B1 gallium arsenide, fixed AlAs cell by PW91 → DOS within ~0.2 eV of EF 0.547 states/eV per atom, Fermi velocity averaged over the Fermi surface 9.361 10⁵ m/s
LuDyFe4 in F-43m by PBEsol → DOS within ~0.2 eV of EF 2.022 states/eV per atom, spin polarisation in the vicinity of the Fermi level 57.50 %, largest local spin magnetic moment μ_spin 5.011 μ_B
NiPt₂Rh in P3m1, No. 156, fixed RhCo₂Ni cell by PBE → DOS within ~0.2 eV of EF 1.548 states/eV per atom, Fermi velocity averaged over the Fermi surface 3.003 10⁵ m/s, spin polarisation in the vicinity of the Fermi level -5.35 %, largest local spin magnetic moment μ_spin 0.575 μ_B, ħω_p (directional average) 6.686 eV, bare in-plane plasma frequency ωp,ab 7.125 eV
hafnium ditelluride in P3̄m1, No. 164 by PBE+D3(BJ) → DOS within ~0.2 eV of EF 0.294 states/eV per atom, Fermi velocity averaged over the Fermi surface 5.107 10⁵ m/s
COTl₂ in P3m1, No. 156 by PBEsol → DOS within ~0.2 eV of EF 0.223 states/eV per atom, Fermi velocity averaged over the Fermi surface 4.325 10⁵ m/s
B2 IrAl in Pm-3m, at 3 GPa by revTPSS → DOS within ~0.2 eV of EF 0.241 states/eV per atom, Fermi velocity averaged over the Fermi surface 4.897 10⁵ m/s
CdZrO3 in Pm-3m, on the lattice of CaZrO3 by r2SCAN → DOS within ~0.2 eV of EF 0.184 states/eV per atom
MoNSiV in R3m, No. 160, at 1.5 gigapascals by PBEsol → DOS within ~0.2 eV of EF 0.684 states/eV per atom, Fermi velocity averaged over the Fermi surface 3.211 10⁵ m/s
HfLu in P-6m2 by WC → DOS within ~0.2 eV of EF 1.248 states/eV per atom, Fermi velocity averaged over the Fermi surface 2.802 10⁵ m/s
ScV3As5 in P-62m by r2SCAN → DOS within ~0.2 eV of EF 0.643 states/eV per atom, spin polarisation in the vicinity of the Fermi level 29.83 %, largest local spin magnetic moment μ_spin 1.542 μ_B
Ce₂O₂Sb in I4/mmm, No. 139, fixed Ce₂BiO₂ cell by PBE → DOS within ~0.2 eV of EF 2.079 states/eV per atom, spin polarisation in the vicinity of the Fermi level 93.60 %, largest local spin magnetic moment μ_spin 0.495 μ_B
1T-platinum ditelluride, (101̄0) in-plane biaxial strain of +1% by rev-vdW-DF2 → DOS within ~0.2 eV of EF 0.423 states/eV per atom, strain energy per atom 1.566 meV/atom, avg. in-plane stress (+ = tension) 0.918 GPa